Formula  Case  Functional  Maximum Ru-C bond length within the adsorbate [angstrom]  Maximum C-C bond length within the adsorbate [angstrom]
RuCp2 adsorbed on Al-terminated RuAl(100) precovered with 2.5 (Cp) per nm²  1.61 nm² surface supercell  rev-vdW-DF2  2.19  1.44